Crystal & Space group & System & Functional & Remark & Result \\
\hline
Sn$_4$Ir$_4$In$_2$Ba & I-42m & - & MACE-MPA-0 (machine-learned potential) & without LO-TO splitting & highest Γ-point phonon frequency 210 cm⁻¹ \\
HgBa$_2$AsSb & P2$_1$/m & (010)-oriented surface, 9.4 Å film & r2SCAN & - & specific surface energy 0.59 J m⁻² \\
Zr$_2$S$_3$ & R-3 & Sc atom occupying a Zr lattice site (ScZr) (site 2 of 3), 1 in 16 & r2SCAN+SOC & - & substitutional energy -0.86 eV \\
NiNbAs & Pnma & (100)-oriented surface, 9.4 Å film & HISS & - & average DOS within approximately ±0.2 eV of the Fermi level 0.385 states/eV per atom \\
AuLaAs & P6$_3$/mmc & - & SevenNet-l3i5 (machine-learned potential) & doubtful: it relaxed to a cell whose proportions differ from the given one's by over 8% & lowest optical phonon frequency at Γ (imaginary shown as negative) -46.73 cm⁻¹ \\
HfZr2W3N6 & P3 & - & LDA & doubtful: it includes the strain energy of another functional's geometry & enthalpy of formation -1.61 eV/atom \\
Ru$_3$HfSc$_2$ & P4/mmm & - & MACE-MPA-0 (machine-learned potential) & - & mean atomic volume 16.8 Å³ per atom \\
FeBaSi$_3$ & - & thin film exposing the (100) face, about 8 Å thick (on the ordered crystal's own axes) & r2SCAN & - & average DOS within approximately ±0.2 eV of the Fermi level 0.430 states/eV per atom; DOS spin polarization near E$_F$ -35.73 %; largest local spin magnetic moment μ$_{spin}$ 2.684 μB \\
Ag7In6 & R-3m & neutral Ag vacancy (6-fold site), 26-atom cell & BEEF-vdW & doubtful & average DOS within approximately ±0.4 eV of the Fermi level 0.376 states/eV per atom \\
In$_5$GeSe$_3$S & Cm & - & PET-OMat-S (machine-learned potential) & - & θ$_D$^el 207.0 K \\
Sr3Nb4O12 & Im-3 & Hf substituting for Nb, 1 in 8 & vdW-DF2 & - & average DOS within approximately ±0.4 eV of the Fermi level 0.197 states/eV per atom \\
YCaS$_2$ & P6$_3$/mmc & - & r2SCAN+D3(BJ)-ATM & - & mean atomic volume 21.8 Å³ per atom \\
dimolybdenum carbide & P-31m & - & optPBE-vdW & - & average DOS within approximately ±0.2 eV of the Fermi level 0.667 states/eV per atom \\
WReSe3S & - & sheet & r2SCAN & doubtful: the cell and its end members may not have kept one structure & mixing energy relative to isostructural WReS$_4$ and WReSe$_4$ sheets 14.00 meV per atom \\
Ga$_6$La$_3$SiGe$_5$ & R3 & - & PBEsol & - & enthalpy of formation -0.45 eV/atom \\
Be2Zr & P6/mmm & - & r2SCAN+D3(BJ) & - & average DOS within approximately ±0.2 eV of the Fermi level 0.565 states/eV per atom; mean carrier speed at the Fermi energy 4.633 10⁵ m/s \\
Ga7AlN6P2 & Cm & neutral N vacancy (site 2 of 6), 32-atom cell & r2SCAN & - & mean radial shift ⟨Δr⟩ of the defect's first neighbours (negative if inward) -0.026 angstrom; max. displacement of host atoms 0.164 angstrom \\
Zr$_4$HfC$_5$ & I4/mmm & - & HSE06 & - & average DOS within approximately ±0.4 eV of the Fermi level 0.097 states/eV per atom \\
InAgSr & P-62m & (10-10)-oriented surface, 6.7 Å film & PBEsol & - & work function 2.63 eV \\
V2MoAu & P4/mmm & (110) surface, 4.4 Å film & PET-OMat-S (machine-learned potential) & - & specific surface energy 1.81 J m⁻² \\
Cu$_4$Mn$_3$Ge$_2$ & - & thin film exposing the (10-10) face, about 12 Å thick (on the ordered crystal's own axes), with Pd for the outermost Cu & PBEsol & - & work function 4.61 eV \\
IrThSi$_3$ & I4mm & Ga atom occupying a Si lattice site (GaSi) (5-fold site), under -2% of biaxial strain in the (001) plane (on the ordered crystal's own axes), 6.67% Ga & PBEsol & - & average DOS within approximately ±0.4 eV of the Fermi level 0.398 states/eV per atom \\
Al$_3$Nb$_2$ & C2/m & (100)-oriented surface, 10.4 Å film & optB86b-vdW & - & work function 4.24 eV \\
Al$_4$Bi$_2$O$_9$ & Pbam & Ru atom occupying a Bi lattice site (RuBi), 1 in 4 & WC & - & total magnetization of the cell 1 μB; largest local spin magnetic moment μ$_{spin}$ 0.727 μB \\